DFT results

| formula | symmetry | system | theory | remark | isotropic ²⁹Si hyperfine coupling a [MHz] | axial ²⁹Si hyperfine coupling b (A∥ = a + 2b) [MHz] |
|---|---|---|---|---|---|---|
| diamond cubic Si | No. 227 | Fe_Si, charge 0, spin 2, about Cs symmetry, nucleus: Si with 4 Si at 2.34 to 2.36 Å, 3.92 Å from the atom with the most spin, mean of 3 alike | HSE06 | the isotropic part lacks core polarization | -4.61 | -0.96 |
| 4H-SiC | P63mc | O on C's site next to interstitial O, 4H polytype, charge +1, spin 1/2, on the hexagonal site of C, about Cs symmetry, nucleus: Si with 4 C at 1.86 to 1.89 Å, 2.97 Å from the atom with the most spin, mean of 2 alike | DD-PBE0 on HSE06 geometries | this charge is never the stable one; the isotropic part lacks core polarization | -26.9 | -1.36 |
| beta-Si3N4 | P63/m | interstitial Ti, charge +1, spin 3/2, about S6 symmetry, nucleus: Si with 4 N at 1.71 to 1.76 Å, 2.82 Å from the atom with the most spin, mean of 6 alike | r²SCAN on HSE06 geometries | the isotropic part lacks core polarization | -0.80 | -0.88 |
| α-quartz SiO2 | - | Al_Si–H_i complex, charge +1, spin 1/2, about C1 symmetry, nucleus: Si with 4 O at 1.60 to 1.61 Å, 3.66 Å from the atom with the most spin | HSE06 | HSE06, which gave the structure, may spread the hole too far; the isotropic part lacks core polarization | 9.96 | -0.44 |
| zircon-type HfSiO4 | - | B_Si, charge +1, spin 1, about C2v symmetry, nucleus: Si with 4 O at 1.62 to 1.63 Å, 3.53 Å from the atom with the most spin, mean of 2 alike | DD-PBE0 on HSE06 geometries | a lower, rearranged state exists; the isotropic part lacks core polarization | 0.62 | -0.27 |
| sinoite (Si2N2O) | - | V_N, charge -2, spin 1/2, about C1 symmetry, nucleus: Si with 1 O at 1.68 Å, 2 N at 1.78 to 1.82 Å and 1 Si at 2.36 Å, 2.36 Å from the atom with the most spin | PBEsol on HSE06 geometries | the isotropic part lacks core polarization | -27.6 | -8.17 |
| rutile SnO2 | P42/mnm | Si on Sn's site, charge +1, spin 1/2, about C2v symmetry, nucleus: Si with 5 O at 1.74 to 1.82 Å, part of the defect, 2.13 Å from the atom with the most spin | DD-PBE0 on HSE06 geometries | the isotropic part lacks core polarization | 9.57 | -0.38 |